Computed values

The (100) face of Mg2RhTiTaO8 (C2) (slab: large) was studied in the study of adsorption in HSE06+D4 (starting from r²SCAN's structures) (remark: at this coverage), where its energy of adsorption of OH from the D4-corrected HSE06 hybrid functional equals 1.60 eV. Within DFT-HSE06, Ba2AgScO4 (barium silver scandium oxide) (P4/mmm) is found to have a theoretical smallest valence-to-conduction band separation at the same k-point of 3.30 eV and a theoretical band gap with SOC of 3.11 eV. The (221) face of L12 HfAl3 was studied in DFT-PBEsol, where its electron work function equals 4.23 eV. Nb2InC (niobium indium carbide) (P-3m1) was studied in DFT-r2SCAN, where its formation energy equals -0.41 eV/atom. Within DFT-HSE06, monoclinic BaBiO3 (C2/m) is found to have a theoretical smallest valence-to-conduction band separation at the same k-point of 2.03 eV, a theoretical band gap with SOC of 0.81 eV, a density of 7.97 g/cm3 and a formation energy with respect to competing phases of -15 meV atom⁻¹. In experiments on BaBiO3 (orthorhombic), the density is 7.88 g/cm³. Within DFT-r2SCAN, K2TlIn9Ga6O24 (P-3m1) is found to have a formation energy of -1.86 eV/atom. Within DFT-r2SCAN, the Rb-Au compound Rb2Au (P42/mnm) is found to have a shear modulus G of 2 GPa and a Young's modulus (Y) of 6 GPa. MgTa2N4 (magnesium tantalum nitride) (R-3) was studied in DFT-r2SCAN, where its bulk modulus equals 124 GPa. Within r²SCAN+rVV10, Cd7Zn2S8Cl2 (P-4m2) is found to have a net magnetization of 0.00 μB per atom. Within DFT-r2SCAN, La2NdO4 (lanthanum neodymium oxide) (P3m1) is found to have a density of 5.73 g/cm3. TlBa2F5 (thallium barium fluoride) (R3m) was studied in r²SCAN+rVV10, where its cell volume per atom equals 21.1 Å3/atom. Within DD-r²SCANH with spin-orbit coupling, CsAg2VSeS3 (Ama2) is found to have a theoretical Eg of 2.29 eV. KSrCaNF2 (R3m) was studied in DFT-r2SCAN, where its formation energy equals -2.39 eV/atom. Within DFT-r2SCAN, BeCdGe2As4 (Pc) is found to have a formation energy of -0.16 eV/atom. Within DFT-r2SCAN, SrZn2 (Imma) is found to have a formation energy of -0.25 eV/atom. Within DFT-r2SCAN, LiAsF6 (R-3) is found to have an EST(h⁺) of 1.86 eV, a self-trapped hole level depth of 4.66 eV and a hole hopping activation energy Ea of 0.20 eV. the Th-Pt compound ThPt12 (I4/mmm) was studied in r²SCAN, harmonic, where its r2SCAN wavenumber of the lowest Γ-point optical phonon (negative when imaginary) equals -20 cm⁻¹, its largest vibrational wavenumber at the Brillouin-zone centre (r2SCAN, LO shift omitted) equals 233 cm⁻¹, its ω_min at cell-doubling q-points (r2SCAN, negative if imaginary) equals -8 cm⁻¹, its r2SCAN most negative phonon frequency (0 if no imaginary modes) equals -20 cm⁻¹ and its maximum phonon energy ħω_max (r²SCAN) equals 250 cm⁻¹. Within r²SCAN+U, Zn2Ni3O8 (zinc nickel oxide) (C2/m) is found to have a theoretical Eg of 1.06 eV. Ba24In15BiP32 (barium indium bismuth phosphide) (P1) was studied in HSEsol, where its formation energy equals -0.93 eV/atom. The (110) face of Pt-Cu-Pb compound Pt6CuPb (Fm-3m) was studied in r²SCAN+rVV10 (remark: perhaps lowered by a distortion), where its surface formation energy equals 1.72 J m⁻². Within DFT-r2SCAN, the Ru-Ga-Al compound Ru2Ga2Al (I4/mmm) is found to have a net magnetization of 0.00 μB per atom. Within r²SCAN+rVV10, the (010) face of TaNi5PoSe (Cmcm) (no spin) is found to have an electron work function of 4.06 eV. Within DFT-r2SCAN, Ta3O (tantalum oxide) (C2/m) is found to have a net magnetization of 0.00 μB per atom. The (010) surface of Sr2Ag5Zn5 (Pmmm) was studied in DFT-r2SCAN, where its surface formation energy equals 0.87 J m⁻².